{"compound": "wolframite-type ScNbO₄", "space_group": "P2/c, monoclinic", "system": "free carriers (electrons)", "method": "r2SCAN with spin–orbit coupling", "highest power factor normalised by the relaxation time at 300 K [×10¹⁰ W/(m K² s)]": 19, "highest power factor normalised by the relaxation time at 600 K [×10¹⁰ W/(m K² s)]": 36, "highest power factor normalised by the relaxation time at 900 K [×10¹⁰ W/(m K² s)]": 38}
{"compound": "Cu₂B₂Se₃S", "space_group": "C2, monoclinic", "system": "free carriers (electrons)", "method": "HSE06 with spin–orbit coupling", "maximum power factor divided by relaxation time at 300 K with a Seebeck coefficient magnitude of at least 100 μV/K [×10¹⁰ W/(m K² s)]": 2.8, "maximum power factor divided by relaxation time at 600 K with a Seebeck coefficient magnitude of at least 100 μV/K [×10¹⁰ W/(m K² s)]": 22}